Q: What does RPBE//r²SCAN+rVV10 give for the reaction 2 CH3SO3* → C2H6SO3* + SO3* at a full inhibitor layer of methanesulfonic acid (bound by MeSO3H → CH3SO3* + ½ H2; 5.6 per nm²) on clean TiN (100) facet (1.78 nm² cell) (remark: r2SCAN+rVV10 missed its lab check on layers' densities and losses)?
A: The activation barrier is 2.80 eV.

Task: estimate the HSE06-D3(BJ)//r²SCAN+rVV10 result for the reaction Ru(chd)(CO)2* + H2 → Ru(chd)(CO)(H2)* + CO on β-Si3N4(0001) with 6.0 OH and 6.0 NH per nm², carrying the product of Ru(chd)(CO)3 → Ru(chd)(CO)2* + CO (1.50 nm² cell) (remark: not checked against measurements; the reference surface relaxed to a lower form; the slab has a lower form).
Answer: activation barrier (from the adsorbed state) 1.50 eV, transition-state energy (relative to the separated reactants) 1.41 eV, largest barrier from a minimum on the path itself 1.75 eV, reaction energy (from the separated reactants to the adsorbed products) 1.12 eV, reaction energy (from the separated reactants to the separated products) 1.19 eV and desorption energy of the gaseous product 0.07 eV

Task: estimate the rev-vdW-DF2//r²SCAN+rVV10 result for the reaction C3H7O* → C3H6O + H* at a full inhibitor layer of isopropanol (bound by iPrOH → C3H7O* + ½ H2; 4.0 per nm²) on bare W(110) surface (1.48 nm² cell) (remark: r2SCAN+rVV10 missed its lab check on layers' densities and losses).
Answer: activation barrier 0.94 eV, reaction energy (to the adsorbed products) 0.30 eV, reaction energy (to the separated products) 1.56 eV and desorption energy of the gaseous product 1.26 eV

Task: estimate the r²SCAN+rVV10 result for the reaction C6H11O* + H* → C6H12O at a full inhibitor layer of 3-hexyne (bound by hexyne + H* → C6H11*; 2.8 per nm²) on w-CoO(0001) with a bridging OH density of 5.7 × 10¹⁴ cm⁻² (Co native oxide model) (1.40 nm² cell) (remark: this method missed its lab check on layers' densities and losses; the saddle may be that of another motion).
Answer: activation barrier 1.76 eV

Task: estimate the HSE06-D3(BJ)//r²SCAN+rVV10 result for the reaction Mo(PhEt)2 → Mo(PhEt)* + PhEt (Mo(PhEt)2 = bis(ethylbenzene)molybdenum) on hydroxylated α-cristobalite SiO₂(101) (4.9 single silanols/nm²) (1.63 nm² cell) (remark: r2SCAN+rVV10 missed its lab check on barriers; a lower path may exist; the products lie above the transition state).
Answer: activation barrier (from the adsorbed state) 2.65 eV and transition-state energy (relative to the separated reactants) 1.53 eV

Q: What does RPBE//r²SCAN+rVV10 give for the reaction C5H14NSi* → CH2* + C4H12NSi* at a full inhibitor layer of (dimethylamino)trimethylsilane (bound by SiMe3(NMe2) → SiC5H14N* + ½ H2; 2.0 per nm²) on bare Cu(100) surface (1.01 nm² cell) (remark: r2SCAN+rVV10 missed its lab check on layers' densities and losses; an unconfirmed saddle)?
A: The activation barrier is 1.18 eV.

Task: estimate the rev-vdW-DF2//r²SCAN+rVV10 result for the reaction C4H9S* → C4H8 + S* + H* at a full inhibitor layer of butanethiol (bound by BuSH + OH* → C4H9S* + H2O; 3.8 per nm²) on disordered RuO2 layer on Ru(0001), with 3.8 OH per nm² (a model of ruthenium's native oxide) (1.57 nm² cell) (remark: r2SCAN+rVV10 missed its lab check on layers' densities and losses; its electronic state is in doubt; one patch of a glass that a learned potential made).
Answer: activation barrier 1.68 eV, reaction energy (to the adsorbed products) 0.93 eV, reaction energy (to the separated products) 1.57 eV and desorption energy of the gaseous product 0.65 eV

Q: What does r²SCAN+rVV10 give for the reaction Cl* + aniline → NHPh* + HCl on chlorinated (1̄11) surface of monoclinic HfO₂ with terminal and bridging Cl coverages of 2.3 and 6.9 nm⁻², respectively (1.31 nm² cell) (remark: this method missed its lab check on barriers; a lower path may exist; includes the strain of a crowded layer; the saddle may be that of another motion)?
A: The activation barrier (from the adsorbed state) is 1.52 eV and the transition-state energy (relative to the separated reactants) is 0.86 eV.

Q: What does r²SCAN+rVV10 give for the reaction Mo(PhEt)(PhEt·H)* + H2 → MoH(PhEt)(PhEt·H)* + H* (with that H on an atom that held the fragment) on amorphous TiO₂ (4.1 OH per nm²) after chemisorption of Mo(PhEt)2 as O-Mo(PhEt)(PhEt·H)* at O-H* sites, with no ligand released (1.46 nm² cell) (remark: not checked against measurements; a lower path may exist; one patch of a glass that a learned potential made; the precursor's own reaction is doubtful)?
A: The activation barrier (from the adsorbed state) is 1.29 eV and the transition-state energy (relative to the separated reactants) is 1.21 eV.

Task: estimate the HSE06-D3(BJ)//r²SCAN+rVV10 result for the reaction Ru(CO)3(tmm·H)* + H2 → RuH(CO)3* + tmm·H2 on Si(100)-(2×1), with one H on each dimer atom, carrying the product of Si-H* + Ru(tmm)(CO)3 → Si-Ru(CO)3(tmm·H)* (1.18 nm² cell) (remark: not checked against measurements; the precursor's own reaction is doubtful).
Answer: activation barrier (from the adsorbed state) 1.27 eV, transition-state energy (relative to the separated reactants) 1.22 eV, reaction energy (from the separated reactants to the adsorbed products) -0.56 eV, reaction energy (from the separated reactants to the separated products) 0.60 eV and desorption energy of the gaseous product 1.16 eV

Task: estimate the rev-vdW-DF2//r²SCAN+rVV10 result for the reaction [C2H3O2]* + MoO2(acac)2 → acac* + [C2H3O2]MoO2(acac)* (MoO2(acac)2 = bis(acetylacetonato)dioxomolybdenum) at a full inhibitor layer of acetic acid (bound by AcOH + OH* → C2H3O2* + H2O; 5.4 per nm²) on non-crystalline Al₂O₃ with 7.2 surface OH groups per square nanometer (1.11 nm² cell) (remark: not checked against measurements; a higher saddle may lie on the way; crowded by its periodic images; from a constrained structure, not a true saddle; one patch of a glass that a learned potential made; the reference layer relaxed to a lower form; the slab has a lower form).
Answer: activation barrier (from the adsorbed state) 2.93 eV

Task: estimate the optB88-vdW//r²SCAN+rVV10 result for the reaction Hf(NMe2)4 → Hf(NMe2)3* + NMe2* (Hf(NMe2)4 = tetrakis(dimethylamido)hafnium) on bare Ru(101̄0) surface (0.92 nm² cell) (remark: r2SCAN+rVV10 missed its lab check on barriers; crowded by its periodic images; its electronic state is in doubt; r2SCAN+rVV10's magnetism here may be an artefact).
Answer: activation barrier (from the adsorbed state) 0.64 eV and transition-state energy (relative to the separated reactants) -3.50 eV

Task: estimate the HSE06-D3(BJ)//r²SCAN+rVV10 result for the reaction PH2(tBu) → PH(tBu)* + H* (PH2(tBu) = (tert-butyl)phosphine) on bare Ge(100), with buckled dimers (p(2×2)) (1.28 nm² cell) (remark: r2SCAN+rVV10 missed its lab check on barriers; a lower path may exist).
Answer: activation barrier (from the adsorbed state) 1.01 eV and transition-state energy (relative to the separated reactants) -0.69 eV

Task: estimate the HSE06-D3(BJ)//r²SCAN+rVV10 result for the reaction Mo(MeCp)(CO)(NO)* + H2 → Mo(MeCp)(CO)(NO)(H2) (which leaves the surface) on AlN(0001), with NH2 on three in four of the top Al atoms and NH3 on the rest, carrying the product of Mo(MeCp)(CO)2(NO) → Mo(MeCp)(CO)(NO)* + CO (1.00 nm² cell) (remark: not checked against measurements; the polar slab has an unscreened field).
Answer: activation barrier (from the adsorbed state) 0.91 eV, transition-state energy (relative to the separated reactants) 0.77 eV, reaction energy (from the separated reactants to the adsorbed products) -0.06 eV, reaction energy (from the separated reactants to the separated products) 0.60 eV and desorption energy of the gaseous product 0.66 eV

Q: What does rev-vdW-DF2//r²SCAN+rVV10 give for the reaction Ru(acac)(CO)2* + H2 → RuH(CO)2* + Hacac on amorphous MoO3 with 4.1 OH per nm² (a model of molybdenum's native oxide), carrying the product of O-H* + Ru(acac)2(CO)2 → O-Ru(acac)(CO)2* + Hacac (1.46 nm² cell) (remark: not checked against measurements; a lower path may exist; one patch of a glass that a learned potential made; the precursor's own reaction is doubtful)?
A: The activation barrier (from the adsorbed state) is 1.90 eV and the transition-state energy (relative to the separated reactants) is 1.85 eV.

Q: What does HSE06-D3(BJ)//r²SCAN+rVV10 give for the reaction Mo(C6H6)(C6H6·H)* + H2 → MoH(C6H6)(C6H6·H)* + H* (with that H on an atom that held the fragment) on amorphous Ta₂O₅ with an OH density of 4.7 nm⁻² and an adsorbed O-Mo(C₆H₆)(C₆H₆·H)* left by O-H* + Mo(C₆H₆)₂ (1.27 nm² cell) (remark: not checked against measurements; a lower path may exist; its electronic state is in doubt; one patch of a glass that a learned potential made; the slab has a lower form)?
A: The activation barrier (from the adsorbed state) is 1.24 eV and the transition-state energy (relative to the separated reactants) is 1.14 eV.

Q: What does rev-vdW-DF2//r²SCAN+rVV10 give for the reaction HfCl4 → HfCl3* + Cl* on bare tetragonal W₂N(001) in the β-Mo₂N structure (1.46 nm² cell) (remark: r2SCAN+rVV10 missed its lab check on barriers; its electronic state is in doubt; the slab has a lower form)?
A: The activation barrier (from the adsorbed state) is 0.83 eV and the transition-state energy (relative to the separated reactants) is -3.17 eV.

Q: What does optB88-vdW//r²SCAN+rVV10 give for the reaction [C2H3O2]* + Ta(NMe2)5 → NMe2* + [C2H3O2]Ta(NMe2)4* (Ta(NMe2)5 = pentakis(dimethylamido)tantalum) at a full inhibitor layer of acetic acid (bound by AcOH → C2H3O2* + ½ H2; 5.2 per nm²) on bare cubic TaN(100), distorted (1.54 nm² cell) (remark: not checked against measurements; a structure isn't fully relaxed; from a constrained structure, not a true saddle; its electronic state is in doubt; the ideal slab's distortion is peculiar to this cell)?
A: The activation barrier (from the adsorbed state) is 3.97 eV.

Q: What does r²SCAN+rVV10 give for the reaction Ru(EtCp)2 → Ru(EtCp)* + EtCp* (Ru(EtCp)2 = bis(ethylcyclopentadienyl)ruthenium) on clean NiAl (110) facet (0.92 nm² cell) (remark: this method missed its lab check on barriers; a lower path may exist; crowded by its periodic images)?
A: The activation barrier (from the adsorbed state) is 1.98 eV and the transition-state energy (relative to the separated reactants) is 1.05 eV.

Task: estimate the r²SCAN+rVV10 result for the reaction C5H14NSi* → CH2* + C4H12NSi* at a full inhibitor layer of (dimethylamino)trimethylsilane (bound by SiMe3(NMe2) → SiC5H14N* + ½ H2; 2.0 per nm²) on bare Mo(110) surface (1.54 nm² cell) (remark: this method missed its lab check on layers' densities and losses).
Answer: activation barrier 0.28 eV

Task: estimate the RPBE//r²SCAN+rVV10 result for the reaction Mo(CO)6 → Mo(CO)5* + CO* on bare (010) surface plane of NiSi (Pnma indexing, shortest cell edge along b) (1.13 nm² cell) (remark: r2SCAN+rVV10 missed its lab check on barriers; a lower path may exist; the slab has a lower form).
Answer: activation barrier (from the adsorbed state) 0.14 eV and transition-state energy (relative to the separated reactants) 0.92 eV

Q: What does HSE06-D3(BJ)//r²SCAN+rVV10 give for the reaction RuEt(CO)2* + H2 → RuH(CO)2* + C2H6 on Cu2O(100) with 5.6 bridging OH per nm² (a model of copper's native oxide), carrying the product of O-H* + RuCpEt(CO)2 → O-RuEt(CO)2* + CpH (1.43 nm² cell) (remark: not checked against measurements; a higher saddle may lie on the way; the path was followed in a higher electronic state; the precursor's own reaction is doubtful)?
A: The activation barrier (from the adsorbed state) is 1.06 eV and the transition-state energy (relative to the separated reactants) is 0.99 eV.

Q: What does HSE06-D3(BJ)//r²SCAN+rVV10 give for the reaction O-H* + Mo(NMe2)4 → O-Mo(NMe2)3* + HNMe2 (Mo(NMe2)4 = tetrakis(dimethylamido)molybdenum) on amorphous WO₃, OH coverage 4.1 nm⁻² (native WOx model) (1.46 nm² cell) (remark: r2SCAN+rVV10 missed its lab check on barriers; a lower path may exist; its electronic state is in doubt; one patch of a glass that a learned potential made)?
A: The activation barrier (from the adsorbed state) is -0.22 eV and the transition-state energy (relative to the separated reactants) is -1.52 eV.

Q: What does r²SCAN+rVV10 give for the reaction Hf(OiPr)4 → Hf(OiPr)3* + OiPr* (Hf(OiPr)4 = tetraisopropoxohafnium) on bare Pt(111) surface (1.67 nm² cell) (remark: this method missed its lab check on barriers; its electronic state is in doubt; the saddle may be that of another motion)?
A: The activation barrier (from the adsorbed state) is 0.84 eV.

Q: What does rev-vdW-DF2//r²SCAN+rVV10 give for the reaction Ge-H* + Si3H8 → Ge-SiH2(SiH3)* + SiH4 on H-covered Si₀.₅Ge₀.₅(100)-(2×1) in which both atoms of every dimer carry one H each (1.22 nm² cell) (remark: r2SCAN+rVV10 missed its lab check on barriers; one random arrangement of the alloy)?
A: The activation barrier (from the adsorbed state) is 1.82 eV and the transition-state energy (relative to the separated reactants) is 1.37 eV.